rev-vdW-DF2 run on HCHO–NiSi(010) adsorption system (nickel/silicon surface termination, Miller indices in the b < a < c setting) finished: minimum adsorbate–surface C–Si distance = 1.95 Å, minimum adsorbate–surface O–Si distance = 1.68 Å, adsorbate C–H bond length = 1.10 Å, adsorbate C–O bond length = 1.44 Å